Simulation summary

1. tetragonal Ni<sub>4</sub>ZrHf<sub>2</sub>As<sub>4</sub> (I-42m, no. 121): MACE-MPA-0+D3(BJ) (machine-learned potential) mean atomic volume 16.6 Å3/atom
2. Ta2NbWS8 (Pmm2), neutral W-on-Ta antisite (site 2 of 2), 24-atom cell, from the pure elements: HSE06+D3(BJ) (remark: doubtful: it includes the strain energy of another functional's geometry) formation energy E<sub>f</sub> 1.00 eV
3. rhombohedral CuK<sub>3</sub>C<sub>4</sub>N<sub>4</sub> (R3c, no. 161), neutral N vacancy (site 1 of 2), 24-atom simulation cell: MS0 calculated largest energy gap near the Fermi level 1.620 eV, calculated gap between the highest occupied and lowest unoccupied levels 1.620 eV
4. tetragonal PdRb<sub>2</sub>H<sub>4</sub>(100) slab (P4<sub>2</sub>/mnm, no. 136), slab thickness = 14.5 Å: HSE06 film thickness (nucleus to nucleus) 13.69 Å, closest atom–atom distance 1.634 Å
5. monoclinic Sb<sub>2</sub>OSTe (C2/m, no. 12): rev-vdW-DF2 mean atomic volume 24.6 Å3/atom
6. monoclinic Y<sub>6</sub>C<sub>2</sub>NTe<sub>3</sub>(010) slab (C2/m, no. 12), slab thickness = 11.3 Å: LDA average DOS within approximately ±0.2 eV of the Fermi level 0.395 states/eV per atom
7. monoclinic BiPdMg<sub>4</sub> (C2/c, no. 15), neutral Bi-on-Mg antisite defect (4-fold site), 24-atom simulation cell: r²SCAN average DOS within approximately ±0.4 eV of the Fermi level 0.313 states/eV per atom
8. trigonal Ga<sub>3</sub>Co<sub>2</sub>RuSc<sub>3</sub> (P31m, no. 157), neutral Ga-on-Co antisite defect, 27-atom cell, μ<sub>i</sub> = μ<sub>i</sub>(pure element): PET-OMat-S (machine-learned potential) formation energy E<sub>f</sub> -0.75 eV